Simulation summary

crystal & symmetry & case & method & remark & result \\
\hline
tetragonal GaY$_3$Zn$_2$ & P4/mmm & neutral O interstitial (O$_{\mathrm{i}}$), 24-atom cell, μ$_i$ = μ$_i$(pure element) & r2SCAN+D3(BJ) & - & formation energy -4.77 eV \\
Rb2LiTiCl6 & P-3m1, No. 164 & neutral Ti_i center, 30-site supercell & r²SCAN & - & largest shift of a host atom 2.490 Å \\
orthorhombic Co$_5$CuPt$_6$(010) surface & Cmmm & 11.4 Å slab & r²SCAN & - & surface energy 2.14 J/m² \\
monoclinic FeMn$_2$ & C2/m & - & HISS & - & density of states within about 0.2 eV of the Fermi level 0.696 states/eV per atom \\
monoclinic Fe$_5$Sn & P2/m & - & MACE-MPA-0 (machine-learned potential) & - & volume 13.2 Å³ per atom \\
monoclinic BaCuO$_7$Si$_2$Sr & P2$_1$ & - & HSE & - & transverse speed of sound in a polycrystal 3.213 km/s; elastic Debye temperature 436.8 K \\
Ag3In & I4/mmm & (100) surface, 6.2 Å film & HSE & - & work function 4.10 eV \\
MnPt$_2$Se$_6$ & - & 2D sheet & r2SCAN+rVV10 & - & electron affinity 4.88 eV \\
rhombohedral Ge$_4$S$_4$SnTe & R3m & - & GGA-PBEsol & doubtful: the gap is so narrow that the bands may be inverted & electron effective mass 0.11 electron masses \\
Rb2ScAgF6 & Fm-3m & neutral Ag-on-Rb antisite, 30-atom cell, from the pure elements & HSE & doubtful: it includes the strain energy of another functional's geometry & formation energy 4.33 eV \\
hexagonal Cu$_2$Hf$_3$Zn$_3$ & P-62m & neutral Xe interstitial (Xe$_{\mathrm{i}}$), 24-atom cell, μ$_i$ = μ$_i$(pure element) & HSE & doubtful: it includes the strain energy of another functional's geometry & formation energy 6.16 eV \\
rhombohedral Pd$_2$Te$_3$(10-11) surface & R-3c & 8.6 Å slab & HISS & - & work function 5.16 eV \\
rhombohedral Br$_4$FeMn & R-3m & neutral H interstitial (H$_{\mathrm{i}}$), 24-atom cell, μ$_i$ = μ$_i$(pure element) & r²SCAN & doubtful: it includes the strain energy of another functional's geometry & formation energy 1.19 eV \\
tetragonal Al$_3$Cu$_2$Pt$_3$ & P4mm & - & r²SCAN & - & lattice constant a 3.947 Å; lattice constant c 7.332 Å \\
cubic BiCu$_3$O$_4$ & Pm-3n & O-site S (SO), substitution level 1/16 & SevenNet-l3i5 (machine-learned potential) & - & substitution energy 1.75 eV \\
cubic H$_6$IrMgNa & F-43m & - & mTASK & - & computed widest gap near the Fermi level 5.460 eV; computed gap between filled and empty levels 5.460 eV \\